[r2SCAN meta-GGA] amorphous Zr50Mo38N12 (remark: a learned potential made the glass; some cells are partly ordered): harmonic heat capacity (500 K) = 0.288 J/(g K), harmonic heat capacity (600 K) = 0.291 J/(g K)
[r2SCAN+rVV10] a-Zn0.42Ge0.25In0.17Al0.16O1.415 (remark: a learned potential made the glass): Cahill-Pohl minimum thermal conductivity at 300 K = 0.96 W/(m K), Cahill-Pohl minimum thermal conductivity at high temperature = 1.1 W/(m K), longitudinal speed of sound = 5.16 km/s, transverse speed of sound = 2.62 km/s
[r2SCAN+rVV10] a-B–N–H (45 at.% B, 29 at.% N and 26 at.% H, density 2.031 g/cm³) (remark: a learned potential made the glass): harmonic heat capacity (500 K) = 1.64 J/(g K), harmonic heat capacity (600 K) = 1.84 J/(g K)
[r2SCAN+rVV10] a-La0.89Al0.11O1.5 (remark: a learned potential made the glass): electronic dielectric constant = 4.20, static dielectric constant = 27.4
[r2SCAN+rVV10] a-Zn0.62In0.38O1.19 (remark: a learned potential made the glass): electronic dielectric constant = 4.49, static dielectric constant = 13.4
[r2SCAN+rVV10] a-Ge29Se39Si32 (remark: a learned potential made the glass; this method failed its lab check; its conductivities tend to be low): Allen-Feldman thermal conductivity at 300 K = 0.230 W/(m K), thermal diffusivity at 300 K = 0.155 mm²/s
[r2SCAN meta-GGA] amorphous Ni26W74 alloy (remark: a learned potential made the glass): harmonic heat capacity (500 K) = 0.162 J/(g K), harmonic heat capacity (600 K) = 0.163 J/(g K)
[r2SCAN meta-GGA] amorphous B10Co18Fe72 alloy (remark: a learned potential made the glass): harmonic heat capacity (100 K) = 0.237 J/(g K), harmonic heat capacity (150 K) = 0.329 J/(g K), harmonic heat capacity (200 K) = 0.380 J/(g K), harmonic heat capacity (250 K) = 0.409 J/(g K), harmonic heat capacity (300 K) = 0.428 J/(g K), harmonic heat capacity (400 K) = 0.449 J/(g K)